Simulation summary

We ran r²SCAN+D3(BJ)-ATM on KAg3HfSe4 (space group P-43m) (remark: without LO-TO splitting) and found that its highest-frequency Γ mode without LO–TO splitting is 254 cm-1.

When Ba2CdB2O6 (space group C2/m) is calculated with r2SCAN (remark: without LO-TO splitting), the highest-frequency Γ mode without LO–TO splitting is 1230 cm-1.

We ran PET-OMAD-S+D3(BJ) (machine-learned potential) on Y2Sc2AlN5 (space group R3m) (-1% uniaxial strain along [1-100]) (remark: without LO-TO splitting) and found that its highest-frequency Γ mode without LO–TO splitting is 669 cm-1.

When BaPdZn2Sn (space group Imm2) (at 2 GPa) is calculated with r2SCAN (remark: without LO-TO splitting), the highest-frequency Γ mode without LO–TO splitting is 185 cm-1.

When InCdSb (space group P6_3mc) is calculated with PET-MAD-S 1.6 (machine-learned potential) (remark: without LO-TO splitting), the highest-frequency Γ mode without LO–TO splitting is 125 cm-1.

We ran PBEsol on In2AlAsSb2 (space group P3m1) (remark: without LO-TO splitting) and found that its highest-frequency Γ mode without LO–TO splitting is 341 cm-1.

When GeSn8C (space group R3m) is calculated with PBEsol (remark: without LO-TO splitting), the highest-frequency Γ mode without LO–TO splitting is 510 cm-1.

We ran r²SCAN+D3(BJ) on AsCl2Br (space group P1) (at 8 GPa) (remark: without LO-TO splitting) and found that its highest-frequency Γ mode without LO–TO splitting is 352 cm-1.

We ran PET-MAD-S 1.6 (machine-learned potential) on CaCd3O4 (space group Pm-3m) (remark: without LO-TO splitting) and found that its highest-frequency Γ mode without LO–TO splitting is 399 cm-1.

We ran PET-MAD-S 1.6 (machine-learned potential) on B2 NiAl (space group Pm-3m) (-2% uniaxial strain along [110]) (remark: without LO-TO splitting) and found that its highest-frequency Γ mode without LO–TO splitting is 316 cm-1.

We ran PBEsol on InAl2P2N (space group I-4m2) (remark: without LO-TO splitting) and found that its highest-frequency Γ mode without LO–TO splitting is 484 cm-1.

We ran r2SCAN on ordered Sc0.5In0.25Al0.25N (space group P3m1) (remark: without LO-TO splitting) and found that its highest-frequency Γ mode without LO–TO splitting is 756 cm-1.